Computed values

According to PBEsol+DMFT, Hf₃NbC₂Si₂ in P3m1, #156 has a largest local d moment surviving at long times in the paramagnet of 0.132 Bohr magnetons and a largest instantaneous d-shell magnetic moment of 1.696 Bohr magnetons. According to TPSSh, a neutral potassium vacancy defect (10-fold site) in K₂P₃ in Fddd, #70 (40-atom simulation cell) has a calculated largest energy gap near the Fermi level of 1.382 eV, a total spin magnetic moment of the cell of 1 Bohr magnetons and a maximum local spin moment of 0.093 Bohr magnetons. At the HSE06 level, a neutral magnesium antisite on the cadmium site in MgCdZn₂Se₄ in P3m1, #156 (32-atom simulation cell) shows an average outward movement of the atoms coordinating the defect site of -0.066 angstrom and a maximum host-atom displacement Δr_max of 0.084 angstrom. According to PBEsol, Ti₃VO₈ in Immm, #71 has a formation enthalpy of -2.95 eV per atom. At the MACE-MPA-0 (machine-learned potential) level, the (010) surface plane of neodymium metaborate (NdB₃O₆) in C2/c, #15 (8.0 Å thick film) (remark: doubtful: the cell's symmetry or starting geometry may have kept it from a lower structure) shows a surface energy of 1.77 J/m². According to GW (G₀W₀@r²SCAN), the (001) surface of PdSnS in P213 (9.2 Å film) has a calculated E_gap of 0.95 eV. At the PBEsol level, the Li₃Ba₂TaN₄ (001) surface in C2/c, #15 (4.8 Å thick film) shows a CBM depth below vacuum of 1.18 eV. According to PBEsol, Nb substituting for Ti (6-fold site) in Ti5PdSb2 in C2/c (1 in 20) has an electronic DOS in a window of about ±0.4 eV centered on the Fermi energy of 1.159 states/eV per atom.